Calculated properties

[r2SCAN+rVV10] H-covered (2×2)-In0.5Ga0.5P(001), gain peak (mostly the symmetric C-H stretch of CH3 bonded to Zn) in the infrared difference spectrum (after less before, reacting groups only, field normal to the surface, 20 cm-1 line width) of the step Zn(CH3)2(g) + H* → ZnCH3* + CH4(g) (at a surface P atom; with one H on each dimer), 1.3 nm² cell (remark: the product may have lower forms): ω_harm = 3018 cm⁻¹
[LAK on r2SCAN geometries] amorphous gallium-zinc oxide (1:1 Ga:Zn), Ga atom (bonded to 4 O at 1.84 to 1.86 Å), defect-free, quenched sample 6 (remark: such values missed their lab check; a learned potential made the glass): quadrupole interaction constant C_Q of the ⁷¹Ga nucleus = 13.0 MHz
[r2SCAN molecular dynamics] amorphous HfO2 with 6.7 OH per nm², then modified (added HCl: 5.0 per nm²), recoil ejection of HfCl3 from the surface, kick along the outward normal to the group HfCl3 as a whole with ligands that it shared with its neighbours, which has 4 Hf-O and 1 Cl-Hf bonds to the surface and whose Hf lies 1.85 Å below the highest atom, 1.19 nm² cell at 0 K, one trajectory after a recoil of 8.154 eV, the departing fragment being the kicked atoms with any ligands that hung on them, less any that have broken away (remark: may be off, as the trajectory didn't conserve energy well; a learned potential made the glass): maximum restoring force on the departing fragment = 5.58 eV/Å, rise of the departing fragment at the peak restoring force = 0.62 Å
[LAK on r2SCAN geometries] amorphous In-Zn oxide (In:Zn = 1:1), In atom (with a share of the trapped electrons; neighbours O at 2.10, 2.13 and 2.24 Å; nearest metal In at 3.11 Å; 2.22 Å from the defect) at interstitial H (charge -1; as a hydroxyl; nearest metals In at 2.2 Å, Zn at 2.3 Å, Zn at 2.3 Å, Zn at 2.5 Å and Zn at 2.8 Å) (remark: such values missed their lab check, which had only other elements; a learned potential made the glass; it may ionize in a larger cell; metals trap two of the electrons, and in HSE06 such forms are almost never as stable as charge +1): ¹¹⁵In quadrupolar coupling constant C_Q = -276 MHz, ηQ = 0.75
[DD-r2SCAN] α-Al2O3, H-Zn pair (H_{i}–Zn_{Al}), net spin 0 μB at charge 0 and 1 μB at charge -1, in a metastable form at charge -1 (remark: one charge is never the lowest (negative U); one vibration describes it poorly; from an extrapolated curve; such values missed their lab check): Huang–Rhys factor on the q = -1 potential energy surface, starting from the q = 0 structure = 75
[DFT (PBEsol)] rock-salt MgO with 2 B for Mg and 1 Mg vacancy in 16 formula units, lowest arrangement found, stress-free, space group Fmm2, pseudocubic axes a ≤ b ≤ c (remark: the same calculation in r2SCAN+rVV10 missed its lab check): soft-mode frequency (E ∥ a) = 447 cm⁻¹, soft-mode frequency along the b axis = 447 cm⁻¹, c-axis soft-mode frequency = 184 cm⁻¹, soft-mode dielectric strength normalised to the sum over all polar phonons (E ∥ a) = 0.13, relative weight of the soft mode in the phonon part of the permittivity (E ∥ b) = 0.13, fraction of the c-axis ionic permittivity due to the soft mode = 0.43
[rev-vdW-DF2] reaction Ru(C2H5)Cp(CO)2* → Ru(C2H4)Cp(CO)2* + H* on Ru(0001) precovered with 10.1 O per nm², 1.59 nm² cell (remark: this method missed its lab check on clean surfaces' barriers): ETS − EIS, with the adsorbed reactant as initial state = 0.83 eV
[DD-r2SCAN] BN [F-43m], Cu on B's site, net spin 2 μB at charge 0 and 1 μB at charge -1, in a metastable form at charge 0 (remark: such values missed their lab check): Franck–Condon shift dFC in charge state 0, from the geometry of charge state -1 = 0.40 eV, Huang–Rhys factor on the q = 0 potential energy surface, starting from the q = -1 structure = 4.8, effective harmonic phonon energy of the q = 0 potential energy curve in the 0/-1 configuration coordinate diagram = 64 meV, Franck–Condon shift dFC in charge state -1, from the geometry of charge state 0 = 0.45 eV, Huang–Rhys factor on the q = -1 potential energy surface, starting from the q = 0 structure = 5.4, effective harmonic phonon energy of the q = -1 potential energy curve in the 0/-1 configuration coordinate diagram = 67 meV
[DFT (PBEsol)] a 5-atom Au cluster on bare rutile TiO2(110), unreacted with the surface (remark: the same calculation in r2SCAN+rVV10 missed its lab check; depends on the slab's thickness): E(heaped or upright) − E(flat-lying) = 0.05 eV
[PBEsol on HSE06 geometries] HfZrO4 (hafnium zirconium oxide) [Pc, #7], W-Sr pair (WHf–SrHf), polar orthorhombic phase, Hf and Zr in alternate (001) planes, charge +1, spin 1/2, about C1 symmetry, nucleus: Sr with 8 O at 2.31 to 3.04 Å, part of the defect, 2.32 Å from the atom with the most spin (remark: this charge is never the stable one; the isotropic part lacks core polarization): isotropic ⁸⁷Sr hyperfine coupling constant = -14.6 MHz, b(⁸⁷Sr) (hyperfine convention A∥ = a + 2b) = -6.92 MHz
[TASK on r2SCAN+rVV10 geometries] orthorhombic (Pca2_1) Hf0.5Zr0.5O2(001) ferroelectric capacitor with Mo(110) electrodes at zero bias, 8 cation planes thick, ordered alloy, bcc Mo strained to fit the film, abrupt single-domain model, polarization counted from cubic fluorite, with Zr in place of all the outermost cations at its top interface, polarized away from the top interface (remark: not checked against measurements): out-of-plane internal field E_int in the film (positive if parallel to the polarization) = -1.8 MV/cm
[HSE06 on r2SCAN geometries] Fd-3m Si with [Be_Si] = 1.5×10²¹ cm⁻³ (3.12% of lattice sites), periodic array of neutral dopants, at the undoped r2SCAN lattice, no spin-orbit coupling (remark: this method missed its lab check): m_opt (pristine host, rigid-band model, equal hole density) = 0.430 m0, unscreened Drude plasma frequency of the pure host with equivalent rigid-band hole doping = 3.15 eV
[rev-vdW-DF2] α-cristobalite SiO2(101) with 4.9 single silanols per nm², band of the antisymmetric Si-O stretch of O bonded to Mg and two Si (mixed with the bend of OH bonded to Si; 2 modes per cell) at the reacting site before the step Mg-O-H* + HfCl4 → Mg-O-HfCl3* + HCl (earlier: MgCp2 binds at O-H and loses Cp as CpH, then H2O replaces the grafted group's Cp with OH, releasing CpH), 1.6 nm² cell (remark: not checked against measurements; other bonds also changed, which the equation doesn't show): IR band intensity per simulation cell (electric field along the surface normal) = 45 km/mol
[r2SCAN+rVV10] clean W(110) surface, C atom (in CH3; bonded to 3 H, and to 3 W of the surface) of the adsorbed product of the step GaMe3 → GaMe2* + Me*, coverage 0.88 per nm² (remark: the product may have lower forms): minimum bond distance r_min(C–H) = 1.11 Å, longest C–H bond length = 1.12 Å, closest C–W contact distance to the surface = 2.27 Å, distance from C to the farthest surface W atom bonded to it = 2.42 Å, height above the topmost non-hydrogen atom of the adsorbate-free surface = 1.7 Å
[ωB97M-V/SMD//B3LYP-D4 with no outer waters] aqueous conversion of [Sn(C2HO4)(H2O)3]⁺ (roughly square pyramidal, singlet, ligand bound by 2 carboxyl O, protonated at carboxyl O) to [Sn(C2HO4)(H2O)4]⁺ (pentagonal pyramidal, singlet, ligand bound by 2 carboxyl O, protonated at carboxyl O), balanced by liquid water; ligand, in any protonation state: oxalate (remark: not checked against measurements): ΔG° at 25 °C = 7.1 kJ/mol
[DFT (r2SCAN)] ferroelectric LiNbO3 [R3c], interstitial F (remark: this charge state isn't settled): Bader charge of the F atom in charge state +7 = -0.77 e, Bader charge of the F atom in charge state +6 = -0.78 e, Bader charge of the F atom in charge state +4 = -0.78 e, Bader charge of the F atom in charge state -1 = -0.77 e, Bader charge of the F atom in charge state -2 = -0.77 e